| compound | theory | remark | activation energy (Ea) relative to the adsorbed reactant state [eV] |
|---|---|---|---|
| BF(a) → B(a) + F(a) dissociation step on the Mo(111) facet | RPBE//rev-vdW-DF2 | - | 0.70 |
| elementary step CH2CNHCH2* + * → CH2CNHCH* + H* on Ru(0001) | r2SCAN+rVV10//rev-vdW-DF2 | the same calculation in rev-vdW-DF2 missed its lab check | 0.42 |